Calculations on delafossite AgInO2 (R-3m) with G₀W₀@r2SCAN, before the exciton yield a computed Eg (G0W0, no excitonic correction) of 1.84 eV. Calculations on ordered Mg0.75Zn0.25O (Cm) with G₀W₀@r2SCAN, before the exciton yield a computed Eg (G0W0, no excitonic correction) of 5.38 eV. Calculations on BaTeO3 (P2_1/m) with G₀W₀@r2SCAN, before the exciton yield a computed Eg (G0W0, no excitonic correction) of 4.87 eV. Calculations on double perovskite Ba2HoTaO6 with G₀W₀@r2SCAN, before the exciton (remark: 4f levels left out) yield a computed Eg (G0W0, no excitonic correction) of 5.56 eV. With G₀W₀@r2SCAN, before the exciton, we obtain for Sc2S3 (Fddd) a computed Eg (G0W0, no excitonic correction) of 2.50 eV. Calculations on Cd12Zn3SnS16 (I-43m) with G₀W₀@r2SCAN, before the exciton yield a computed Eg (G0W0, no excitonic correction) of 1.74 eV. With G₀W₀@r2SCAN, before the exciton, we obtain for Ruddlesden-Popper Sr2TiO4 (I4/mmm) a computed Eg (G0W0, no excitonic correction) of 4.01 eV. With G₀W₀@r2SCAN, before the exciton, we obtain for Li2WO4-IV (C2/c) a computed Eg (G0W0, no excitonic correction) of 5.94 eV. With G₀W₀@r2SCAN, before the exciton, we obtain for K2SnO3 (Pnma) a computed Eg (G0W0, no excitonic correction) of 4.92 eV. Calculations on Ca2PO3N (Pnma) with G₀W₀@r2SCAN, before the exciton yield a computed Eg (G0W0, no excitonic correction) of 6.65 eV. With G₀W₀@r2SCAN, before the exciton, we obtain for HfSi2O6 (C2/c) a computed Eg (G0W0, no excitonic correction) of 8.98 eV. With G₀W₀@r2SCAN, before the exciton, we obtain for NaMgBO3 (C2/c) a computed Eg (G0W0, no excitonic correction) of 7.40 eV. With G₀W₀@r2SCAN, before the exciton, we obtain for orthorhombic FeSi2 a computed Eg (G0W0, no excitonic correction) of 1.18 eV. With G₀W₀@r2SCAN, before the exciton, we obtain for Sc4Ti3O12 (P-1) a computed Eg (G0W0, no excitonic correction) of 4.76 eV. Calculations on BaLa2MgO5 (I4/mcm) with G₀W₀@r2SCAN, before the exciton yield a computed Eg (G0W0, no excitonic correction) of 5.82 eV. With G₀W₀@r2SCAN, before the exciton, we obtain for SrBi2O4 (C2/m) a computed Eg (G0W0, no excitonic correction) of 4.21 eV. With G₀W₀@r2SCAN, before the exciton, we obtain for DyHfF7 (P2_1) (remark: 4f levels left out) a computed Eg (G0W0, no excitonic correction) of 11.51 eV. With G₀W₀@r2SCAN, before the exciton, we obtain for Y3InO6 (R-3) a computed Eg (G0W0, no excitonic correction) of 5.71 eV. Calculations on kesterite Ag2ZnSnTe4 with G₀W₀@r2SCAN, before the exciton yield a computed Eg (G0W0, no excitonic correction) of 0.87 eV. Calculations on AgMg2GaTe4 (I-42m) with G₀W₀@r2SCAN, before the exciton yield a computed Eg (G0W0, no excitonic correction) of 2.57 eV. Calculations on geikielite (MgTiO3) (R-3) with G₀W₀@r2SCAN, before the exciton yield a computed Eg (G0W0, no excitonic correction) of 5.92 eV. Calculations on β-K2SO4-type Ba2SiO4 with G₀W₀@r2SCAN, before the exciton yield a computed Eg (G0W0, no excitonic correction) of 7.48 eV. With G₀W₀@r2SCAN, before the exciton, we obtain for HfSnO4 (Cmmm) a computed Eg (G0W0, no excitonic correction) of 4.65 eV. With G₀W₀@r2SCAN, before the exciton, we obtain for normal spinel MgAl2O4 a computed Eg (G0W0, no excitonic correction) of 8.77 eV. Calculations on CdI2-type SiS2 with G₀W₀@r2SCAN, before the exciton yield a computed Eg (G0W0, no excitonic correction) of 2.68 eV. Calculations on Mg6TiO8 (Fm-3m) with G₀W₀@r2SCAN, before the exciton yield a computed Eg (G0W0, no excitonic correction) of 6.70 eV. With G₀W₀@r2SCAN, before the exciton, we obtain for Al2MoO6 (P4_2/mnm) a computed Eg (G0W0, no excitonic correction) of 2.49 eV. Calculations on AgSbTeO2F6 (P2_1/c) with G₀W₀@r2SCAN, before the exciton yield a computed Eg (G0W0, no excitonic correction) of 5.08 eV. With G₀W₀@r2SCAN, before the exciton, we obtain for LiReO2F4 (P-42_1m) a computed Eg (G0W0, no excitonic correction) of 6.73 eV. Calculations on KGe3AsP2 (Pmc21) with G₀W₀@r2SCAN, before the exciton yield a computed Eg (G0W0, no excitonic correction) of 1.88 eV. With G₀W₀@r2SCAN, before the exciton, we obtain for AgInS2 (Pna2_1) a computed Eg (G0W0, no excitonic correction) of 1.66 eV. Calculations on Ti(NO3)4 (P2_1/c) with G₀W₀@r2SCAN, before the exciton yield a computed Eg (G0W0, no excitonic correction) of 6.10 eV.